Calculated properties

Within RPBE//rev-vdW-DF2, the loss of one H atom from adsorbed CHCOH to the Ru(0001) surface, leaving CCOH* and H* (remark: not checked against measurements) is found to have a reaction energy for separately adsorbed reactants and products of 0.06 eV.
A pair made of a substitutional F impurity at the O site and a substitutional N impurity at the O site (FO–NO) in ZnGaInO4 [P2/m, #10] (with its cations ordered, in its lowest form at each charge) was studied in HSE06 (remark: not checked against measurements), where its relaxation volume ΔV_rel of the 0 charge state equals 3.0 Å^3, its slope of the defect formation energy versus biaxial strain in the (001) plane (tensile positive) for charge state 0 equals -55 meV/% and its strain derivative of the defect formation energy under uniaxial tension along [100], charge state 0 equals -31 meV/%.
the gas-phase reaction Sr(C5Me5)2 + NH3 → Sr(C5Me5)(NH2) + C5Me5H was studied in PBE0-D3(BJ) (remark: not checked against measurements; the saddle lies below the separated products; the barrier from the reactants' complex may be much higher), where its single-step enthalpy of the transition state relative to separated reactants at 298 K equals 57.4 kJ/mol and its activation entropy at 298 K and 1 bar for a single step, relative to separated reactants equals -153 J/(mol K).
oxygen vacancy (V_O) close to the interface between amorphous Al2O3 and amorphous InGa3Zn2O8 (1.1 Å into the amorphous InGa3Zn2O8 from interface 1, total charge +2, reaction: H in the O vacancy + H on a nearby anion → the vacancy + H2) was studied in HSE06 + transition-state theory with a kT/h prefactor (remark: one path at one site in one model; not checked against measurements), where its zero-point-corrected log10 of the reverse reaction rate in s⁻¹ at 125 °C equals 4.8 and its zero-point-corrected log10 of the reverse reaction rate in s⁻¹ at 400 °C equals 8.3.
the adsorbate reaction NH* + O* ⟶ OH* + N* on the (111) surface of rhodium was studied in rev-vdW-DF2, where its TS N···H distance (bond cleavage) equals 1.29 Å, its d_TS(H-O), forming bond equals 1.30 Å, its ν_imag of the transition state (magnitude, slab frozen) equals 1636 1/cm, its Bader charge on the adsorbate in the transition state (net) equals -1.16 e and its ZPE correction to the forward barrier equals -0.15 eV.
Within HISS, Cl on O's site in amorphous In-Zn oxide (In:Zn = 1:2) (at an O site originally bonded to Zn at 2.02 Å, Zn at 2.04 Å, In at 2.09 Å, In at 2.16 Å, Fermi level at the conduction band minimum, against ½Cl2 and ½O2) (remark: a learned potential made the glass; not checked against measurements; one site in one model) is found to have a defect formation energy E^f[X^q] for q = +1 of 1.87 eV and a defect formation energy E^f[X^q] for q = -1 of 3.81 eV.
The reaction (O)2AlEt* + H2O → (O)2Al(OH)* + C2H6 (co-reactant's ligand exchange; following O-H* + AlEt3 → O-AlEt2* + C2H6 and then O-H* + O-AlEt2* → (O)2AlEt* + C2H6; the grafted Al is bonded to one Al, two O and one OH of the surface) on hydroxylated (0001) surface of α-Al2O3 with a bridging OH density of 15.3 nm⁻² (1.37 nm² cell) was studied in rev-vdW-DF2//r2SCAN+rVV10 (remark: r2SCAN+rVV10 missed its lab check on barriers; a higher saddle may lie on the way; the saddle covers only a later part of the step), where its activation barrier from the adsorbed state equals 0.76 eV, its ΔE_TS with reactants at infinite separation as reference equals 0.11 eV and its reverse barrier from the adsorbed products equals 1.28 eV.
A substitutional Si impurity at the Ti site (SiTi) in anatase TiO2 [I4_1/amd, #141] (with the pure elements as reservoirs) was studied in rev-vdW-DF2 with HSE06 band edges (remark: not checked against measurements), where its E_form (E_F at midgap) equals 1.76 eV and its q minimizing the formation energy E_f(q) at E_F = E_g/2 above the VBM equals 0.00 e.
Br in place of one Al atom 2.1 Å below the Al/Ru-terminated RuAl(110) surface was studied in rev-vdW-DF2 (remark: this method missed its lab check on pure metals), where its substitution energy of Br for Al (Br referenced to gas-phase HBr minus ½ H2, Al to solid Al) equals 4.22 eV and its impurity segregation energy, E(this site) − E(same site type 4.2 Å deep) equals -0.05 eV.
SiBr3Cl adsorbed on Si-terminated ZrSi2(021) (axes c < a < b) was studied in detailed balance with unit sticking on optB88-vdW//rev-vdW-DF2 (remark: the same calculation in rev-vdW-DF2 missed its lab check on binding energies), where its common logarithm of the desorption rate coefficient k_des in s⁻¹ at 200 °C equals 11.2, its common logarithm of the desorption rate coefficient k_des in s⁻¹ at 300 °C equals 12.1 and its common logarithm of the desorption rate coefficient k_des in s⁻¹ at 400 °C equals 12.7.
the gas-phase dissociative ionization e⁻ + RhCp(CO)(N2) → RhCp(N2) + CO⁺ + 2 e⁻ was studied in ωB97M-V//ωB97X-D3(BJ) (remark: not checked against measurements; a ground state's spin is unsure), where its reaction threshold energy from thermochemistry at 0 K equals 16.21 eV.
A free-standing (110) nanofilm (thickness 1.12 nm) of Mo [Im-3m, #229] (5 atomic layers, with 7.1 Cl atoms/nm² adsorbed in an ordered layer on the top face, 300 K, current along [1-1-1], by projection on atomic spheres) was studied in r2SCAN (remark: the adsorbed atoms are so close that they probably repel and overlap), where its relative contribution of adsorbed chlorine to the ballistic conductance equals 1.2 %, its layer-resolved ballistic conductance fraction (layer 1 from the top) equals 24.0 %, its layer-resolved ballistic conductance fraction (layer 2 from the top) equals 13.6 %, its layer-resolved ballistic conductance fraction (layer 3 from the top) equals 15.7 %, its layer-resolved ballistic conductance fraction (layer 4 from the top) equals 14.6 % and its layer-resolved ballistic conductance fraction (layer 5 from the top) equals 31.1 %.
The band of the antisymmetric N-H stretch of NH2 bonded to Hf and Si (one mode per cell) at the reacting site after the step N-H* + HfCl4 → N-HfCl3* + HCl on (101)-oriented alpha-cristobalite SiO2 with 4.9 surface NH2 sites per nm² (1.6 nm² cell) was studied in r2SCAN+rVV10 (remark: not checked against measurements; one of several forms of this termination; the product may have lower forms), where its I_IR per cell (E ⊥ surface) equals 9.2 km/mol.
Within HSE06, a pair made of a substitutional C impurity at the N site and a vacant N site (CN–VN) in β-Si3N4 [P6_3/m, #176] (charge -1, spin 1/2, on the N site with 3 Si at a mean 1.73 Å and the N site with 3 Si at a mean 1.74 Å, about Cs symmetry, nucleus: Si with 3 N at 1.75 to 1.77 Å, with the most spin) is found to have a N↑ − N↓ in the atom's Voronoi cell of 0.429 electrons, a s contribution to the site's PAW-sphere spin magnetisation of 0.093 electrons, an atomic p spin population ρ_p (PAW sphere) of 0.136 electrons and a d contribution to the site's PAW-sphere spin magnetisation of 0.008 electrons.
Within PBEsol, monoclinic (P21/c) Hf0.5Zr0.5O2 with La on 6.25% of the cation sites, Ce on 3.12% of the cation sites and compensating vacancies on 1.56% of the O sites (stress-free, one quasi-random Zr15Hf14La2CeO63 cell) (remark: not checked against measurements) is found to have a pseudocubic short-axis length of 5.150 Å, an intermediate-length cell edge in the pseudocubic setting of 5.238 Å and a largest pseudocubic lattice parameter of 5.296 Å.
An O atom (bonded to 2 In and 1 Ga; 2.49 Å from the defect) at an O vacancy holding one H (charge +1; as H on metal; the missing O was bonded to 2 In and 2 Ga; nearest metals In at 2.2 Å, Ga at 2.4 Å, Ga at 2.4 Å, In at 2.8 Å and Ga at 3.4 Å) in amorphous In-Ga-O with In:Ga = 1:1 was studied in HSE06 on r2SCAN geometries (remark: such values missed their lab check; a learned potential made the glass), where its ¹⁷O quadrupole coupling C_Q (eQV_zz/h) equals 5.56 MHz.
Within r2SCAN, a substitutional C impurity at the O site (CO) in zincite (ZnO) (charge -1, Cs symmetry, local vibrational mode: the 2nd highest of 3, mainly a stretch of Zn-C) (remark: its lab check passed, but had no case like this; may lie within the host's longitudinal optical band) is found to have a harmonic vibrational frequency shift on substituting ¹³C for the defect's ¹²C of -18.6 1/cm.
Within RPBE, Ti substituting for Ni at the Σ9 (221)[1-10] symmetric tilt grain boundary in CsCl-type NiAl (one solute atom per 0.74 nm²) (remark: not checked against measurements; the cut leaves faces that lie above the crystal's plain ones) is found to have a free-surface minus interface segregation energy per solute atom (Rice-Wang, negative = embrittling), with the solute at its as-cleaved surface site of -0.02 eV.
Within rev-vdW-DF2, Al21Pd8 [I4_1/a, #88] is found to have a cell volume per atom of 16 Å³ per atom.
Within PBEsol on HSE06 geometries, a pair made of a substitutional La impurity at the Hf site and a vacant O site (LaHf–VO) in monoclinic HfO2 (charge -2, spin 1/2, on the O site with 3 Hf at a mean 2.08 Å, about C1 symmetry, nucleus: Hf with 7 O at 2.10 to 2.24 Å, 3.27 Å from the atom with the most spin) (remark: hardly checked against measurements for such a metal; the orbital term is left out, and may be large; the isotropic part lacks core polarization) is found to have an isotropic component of the ¹⁷⁷Hf hyperfine tensor of -6.93 MHz and a ¹⁷⁷Hf anisotropic hyperfine parameter b (A∥ = a + 2b) of 4.01 MHz.
an interstitial O2 in amorphous InGaZnO_x (In:Ga:Zn = 1:2:1) (charge 0, as a triplet O2 molecule, with O bonded to no metal, and O bonded to Zn at 2.46 Å) was studied in r2SCAN (remark: a learned potential made the glass), where its O–O bond length equals 1.210 Å, its largest harmonic vibrational wavenumber with only the defect atoms free to move equals 1545 1/cm and its average Bader effective charge of the O in question equals -0.06 e.
The reaction YCl3(TMEDA)* + 3 H* (on O) → Y vacancy holding 3 H + YCl3(TMEDA)(g) (TMEDA = tetramethylethylenediamine) at a top Y atom (originally bonded to 5 O) on bare bixbyite Y2O3(111) (1.94 nm² cell) was studied in HSE06-D3(BJ)//r2SCAN+rVV10 (remark: not checked against measurements; a state may be metastable), where its E_des of the etch product equals 4.67 eV.
An O atom (bonded to 2 Si at 1.60 Å with an angle of 164°; 5.5 Å from the defect's centre; 3.6 Å into the amorphous SiO2 from the interface) at interstitial H (charge +1; 4.8 Å into the amorphous SiO2 from the interface) in a stack of SiO2/Si0.5Ge0.5(001) strained to Si was studied in HSE06 (remark: one small model of the interface; the alloy is an ordered stand-in), where its q_IAO(O) in the ground state equals -0.92 e.
Within RPBE, a substitutional Hf impurity at the Co site (HfCo) in B20 CoSi (remark: not checked against measurements) is found to have an Ω_rel of 17.0 Å^3, a slope of the defect formation energy versus biaxial strain in the (001) plane (tensile positive) of -266 meV/% and a dE_f/dε (uniaxial stress ∥ [100], tensile ε > 0) of -95 meV/%.